- gas-phase reaction e + MgO → Mg⁺ + O + 2e: PBE0-D3(BJ)//ωB97X-D3(BJ) (remark: not checked against measurements) thermochemical threshold at 0 K 9.86 eV
- the gas-phase ion-pair formation e⁻ + ZrF2Cl → ZrFCl⁺ + F⁻ + e⁻: CCSD(T)//ωB97X-D3(BJ) (remark: not checked against measurements) thermochemical threshold at 0 K 10.83 eV
- electron-induced fragmentation of a free B(AsH₃) molecule into a singly charged boron cation, neutral AsH₃ and 2 outgoing electrons: r²SCAN-D4//ωB97X-D3(BJ) (remark: not checked against measurements) thermochemical threshold at 0 K 9.24 eV
- gas-phase ion-pair formation e⁻ + NbO(OMe) → Nb(OMe)⁺ + O⁻ + e⁻: PBE0-D3(BJ)//ωB97X-D3(BJ) (remark: not checked against measurements) thermochemical threshold at 0 K 12.07 eV
- the gas-phase dissociative ionization e⁻ + HfEt → Hf⁺ + C2H5 + 2 e⁻: ωB97M-V//ωB97X-D3(BJ) (remark: not checked against measurements; spin-contaminated; an atom's spin-orbit lowering may be too small) thermochemical threshold at 0 K 9.16 eV
- gas-phase dissociative ionization e⁻ + SiF4(NMe3) → SiF3(NMe3)⁺ + F + 2 e⁻: PBE0-D3(BJ)//ωB97X-D3(BJ) (remark: not checked against measurements) thermochemical threshold at 0 K 11.47 eV
- dissociative electron ionisation of an isolated BH₂(CO) molecule giving neutral BH(CO), H⁺ and 2 outgoing electrons: r²SCAN-D4//ωB97X-D3(BJ) (remark: not checked against measurements) thermochemical threshold at 0 K 17.30 eV
- electron-induced dipolar dissociation of gaseous BOF₂ into F⁻ and BOF⁺: CCSD(T)//ωB97X-D3(BJ) (remark: not checked against measurements) thermochemical threshold at 0 K 12.82 eV